Within r2SCAN, Hf2Ta2C3 (C2/m) is found to have a colour CIELAB (L*) of 74, a colour CIELAB (a*) of -1, a colour CIELAB (b*) of 3 and a colour CIELAB (C*) of 3.
Within r2SCAN, CuRhGe2 (No. 26) is found to have a colour CIELAB (L*) of 79, a colour CIELAB (a*) of 0.00, a colour CIELAB (b*) of 1 and a colour CIELAB (C*) of 1.
Within r2SCAN, InZn4Ag3 (No. 51) is found to have a colour CIELAB (L*) of 91, a colour CIELAB (a*) of 0.00, a colour CIELAB (b*) of -1 and a colour CIELAB (C*) of 1.
Ga4Rh5Mo (No. 123) was studied in r2SCAN, where its colour CIELAB (L*) equals 78, its colour CIELAB (a*) equals 0.00, its colour CIELAB (b*) equals 2 and its colour CIELAB (C*) equals 2.
Zr3InS (C2/m) was studied in r2SCAN, where its colour CIELAB (L*) equals 76, its colour CIELAB (a*) equals 0.00, its colour CIELAB (b*) equals 5 and its colour CIELAB (C*) equals 5.
Cu2Ni2Mg7 (No. 12) was studied in r2SCAN, where its colour CIELAB (L*) equals 88, its colour CIELAB (a*) equals -1, its colour CIELAB (b*) equals 3 and its colour CIELAB (C*) equals 3.
YRhB4 (I4/mmm) was studied in r2SCAN, where its colour CIELAB (L*) equals 75, its colour CIELAB (a*) equals -1, its colour CIELAB (b*) equals 6 and its colour CIELAB (C*) equals 6.
Within r2SCAN, ZnPt5Nb (No. 123) is found to have a colour CIELAB (L*) of 82, a colour CIELAB (a*) of -2, a colour CIELAB (b*) of -5 and a colour CIELAB (C*) of 5.
Pt4Sr2Ge3Si (No. 115) was studied in r2SCAN, where its colour CIELAB (L*) equals 82, its colour CIELAB (a*) equals 2, its colour CIELAB (b*) equals 15 and its colour CIELAB (C*) equals 15.
Within r2SCAN, Al3La2Ge (No. 187) is found to have a colour CIELAB (L*) of 78, a colour CIELAB (a*) of -3, a colour CIELAB (b*) of 6 and a colour CIELAB (C*) of 7.
Rb3Hg4F12 (Im-3) was studied in r2SCAN, where its colour CIELAB (L*) equals 20, its colour CIELAB (a*) equals -4, its colour CIELAB (b*) equals -7 and its colour CIELAB (C*) equals 8.
Within r2SCAN, Ga8CoTb2 (No. 123) is found to have a colour CIELAB (L*) of 83, a colour CIELAB (a*) of 1, a colour CIELAB (b*) of 2 and a colour CIELAB (C*) of 2.
Sn3Au4PdSr2 (No. 115) was studied in r2SCAN, where its colour CIELAB (L*) equals 80, its colour CIELAB (a*) equals -1, its colour CIELAB (b*) equals 1 and its colour CIELAB (C*) equals 2.
Zn4AgPd (No. 65) was studied in r2SCAN, where its colour CIELAB (L*) equals 87, its colour CIELAB (a*) equals 1, its colour CIELAB (b*) equals 17 and its colour CIELAB (C*) equals 17.
Within r2SCAN, RhZr (No. 63) is found to have a colour CIELAB (L*) of 76, a colour CIELAB (a*) of 0.00, a colour CIELAB (b*) of 7 and a colour CIELAB (C*) of 7.
Within r2SCAN, SnAgPdRh (No. 216) is found to have a colour CIELAB (L*) of 75, a colour CIELAB (a*) of 1, a colour CIELAB (b*) of 5 and a colour CIELAB (C*) of 5.
Within r2SCAN, Sn4Pt3IrSr2 (No. 115) is found to have a colour CIELAB (L*) of 82, a colour CIELAB (a*) of -2, a colour CIELAB (b*) of 15 and a colour CIELAB (C*) of 15.
Within r2SCAN, NdHg (Pm-3m) is found to have a colour CIELAB (L*) of 78, a colour CIELAB (a*) of 2, a colour CIELAB (b*) of 1 and a colour CIELAB (C*) of 2.
SrPtIn3 (I4mm) was studied in r2SCAN, where its colour CIELAB (L*) equals 81, its colour CIELAB (a*) equals 6, its colour CIELAB (b*) equals 12 and its colour CIELAB (C*) equals 13.
Pt2Mo (No. 63) was studied in r2SCAN, where its colour CIELAB (L*) equals 85, its colour CIELAB (a*) equals -2, its colour CIELAB (b*) equals 0.00 and its colour CIELAB (C*) equals 2.
GaCu2Sr (No. 59) was studied in r2SCAN, where its colour CIELAB (L*) equals 86, its colour CIELAB (a*) equals 0.00, its colour CIELAB (b*) equals 9 and its colour CIELAB (C*) equals 9.
Within r2SCAN, CoFeMg2La6 (No. 160) is found to have a colour CIELAB (L*) of 79, a colour CIELAB (a*) of -4, a colour CIELAB (b*) of 6 and a colour CIELAB (C*) of 8.
Within r2SCAN, SrMgAg2Ga (Imm2) is found to have a colour CIELAB (L*) of 88, a colour CIELAB (a*) of -1, a colour CIELAB (b*) of 7 and a colour CIELAB (C*) of 7.
WC-type NbN (No. 187) was studied in r2SCAN, where its colour CIELAB (L*) equals 72, its colour CIELAB (a*) equals 0.00, its colour CIELAB (b*) equals -2 and its colour CIELAB (C*) equals 2.